1. Ge$_{7}$Sn (space group P3m1, No. 156), neutral point defect Va$_{Ge}$ (site 1 of 7), 32-atom supercell, Sn-rich conditions: DFT-r2SCAN formation energy 2.52 eV
2. Ba$_{4}$KOSb$_{3}$ (space group I4/mcm, No. 140), neutral point defect Va$_{O}$, 36-atom cell, μ$_{i}$ = μ$_{i}$(pure element): DFT-r2SCAN formation energy 5.78 eV
3. As$_{2}$OSr$_{4}$ (space group I4/mmm, No. 139): DFT-PBEsol formation energy -1.65 eV/atom
4. SZn (space group P4$_{2}$/mnm, No. 136), neutral point defect H$_{i}$, 32 atoms per supercell: revPBE net spin moment of the cell 1 μB, largest spin moment on one atom 0.381 μB
5. CdO$_{3}$Zr (space group R32, No. 155): DFT-r2SCAN (remark: doubtful: it includes the strain energy of another functional's geometry) formation energy -2.68 eV/atom
6. α-NaS (space group P$\bar{6}$2m, No. 189): DFT-PBE formation energy -0.83 eV/atom [experiment: formation enthalpy -48.1 kcal/mol (298 K)]
7. FeAlF5 (space group Immm), (100) surface, 3.6 Å film: RPBE electron affinity 4.05 eV
8. PbFCl-type BaBrF, point defect Te$_{Br}$, 12.5% Te substitution: DFT-PBEsol lattice constant a 4.465 Å, lattice constant c 7.502 Å, mean distance from the doped site to its 9 nearest neighbours 3.548 Å, change in volume per atom 2.092 %
9. BiCl (space group C2/m, No. 12), neutral point defect Va$_{Cl}$ (site 2 of 2), 24 atoms per supercell: vdW-DF calculated widest gap near the Fermi level 0.233 eV, calculated gap between filled and empty levels 0.000 eV
10. delafossite CuRhO2 (space group R-3m), (11-20) surface, 6.1 Å film: DFT-r2SCAN ionization potential 4.64 eV
11. AlGa$_{2}$InP$_{4}$(010) slab (space group Cm, No. 8), film 4.0 angstroms in thickness: DFT-PBEsol ionization potential 5.79 eV
12. O$_{5}$TaV (space group Pmm2, No. 25), point defect N$_{O}$ (site 3 of 6), 5% N substitution: DFT-r2SCAN (remark: doubtful) largest spin moment on one atom 0.601 μB